First-principles data

formula, case, theory, shortest Al–Rh interatomic distance [Å], net Bader charge of the Al solute atom [e], normal expansion relative to the clean grain boundary [Å]
Al at the symmetric Σ9 (114)[1-10] tilt GB in Rh (fcc), "occupying Rh lattice sites, 0.82 solutes per nm²", r²SCAN, 2.53, 2.07, 0.00